Computed values

| Crystal | Case | Method | Remark | Activation energy for migration of the Ag–vacancy pair on Rh sites along [-101] [eV] | Activation energy for migration of the Ag–vacancy pair on Rh sites along [1-21] [eV] |
|---|---|---|---|---|---|
| Ag migration along the Ti-terminated Rh(111)/TiN(111) coincidence interface | matched at 16:13 surface cells, rotated by 13.9°, TiN strained by -0.4% and -0.4% | RPBE | the same calculation in r2SCAN missed its lab check; an idealized interface; metastable, as the host can rebuild around the defect | 1.69 | 1.69 |